First-principles data

Crystal & Space group & System & Method & Remark & Total magnetic moment per cell [μB] & Maximum local spin moment [μB] \\
\hline
HfTiZr2O8 & I-42m & neutral Zr vacancy, 24-atom cell & PBE+U & - & 4 & 0.702 \\
SbSeBr & Pnma & neutral Se antisite on the Br site, calculated in a cell of 24 atoms & PBE+D3 & doubtful: the moment doesn't fit the electron count, so bands are partly filled on this k-mesh & 0.778 & 0.297 \\
In₅As₄Sb & R3m & Fe replacing In (site 5 of 5), 6.67% Fe doping & GGA-PBE & doubtful: the moment doesn't fit the electron count, so bands are partly filled on this k-mesh & 4.337 & 3.192 \\
Ba₂HfZrO₆ & P4/mmm & neutral missing Zr atom, calculated in a cell of 40 atoms & WC & doubtful: the moment doesn't fit the electron count, so bands are partly filled on this k-mesh & 3.771 & 0.448 \\
Ge & P3̄m1 & neutral monovacancy, calculated in a cell of 36 atoms & WC & - & 0.001 & 0.000 \\
Na2NiO2 & P-3m1 & neutral Ni vacancy, 35-atom cell & GGA-PBEsol & doubtful: the moment doesn't fit the electron count, so bands are partly filled on this k-mesh & 5.775 & 0.674 \\
2H-MoS₂ & P6₃/mmc & neutral missing Mo atom, calculated in a cell of 24 atoms & DFT-LDA & doubtful: the moment doesn't fit the electron count, so bands are partly filled on this k-mesh & 1.65 & 0.212 \\
C & - & substitutional F in a sheet, +3.2% in-plane biaxial strain, 1 in 32 substituted & GGA-PBE & - & 1 & 0.235 \\